Simulation summary

rev-vdW-DF2 predicts that (CH3)2NH adsorbed on the clean Nb(110) surface (not dissociated, surface concentration 0.81E14 cm-2) has a shortest N_ads–Nb_surf bond distance of 2.38 Å.